DFT results

crystal	case	theory	remark	kinetic energy of the reflected Xe [eV]	share of its energy that the reflected Xe keeps [%]	exit angle of the reflected Xe (from the normal) [degrees]	scattering angle of the reflected Xe (from its incident direction) [degrees]
clean Pt(111)	one impact of a neutral 4 eV Xe atom, 45° off-normal incidence, aimed along a line 1.63 Å from one top-layer Pt atom and 1.95 Å from another, substrate temperature 0 K	r²SCAN molecular dynamics	not checked against measurements; one trajectory, not a mean	2.38	59.4	59	76